DFT results

- gas-phase reaction SiH2F2 → SiH2F + F: PBE0-D3(BJ) d_reactant(Si-F), leaving ligand 1.586 Å, Σ(Wiberg-Mayer bond orders) to the leaving ligand 0.68, relaxed force constant (1/compliance constant) of the scissile bond 554 N/m, q_Bader(leaving ligand) in the reactant -0.85 e, De to unrelaxed fragments 647 kJ/mol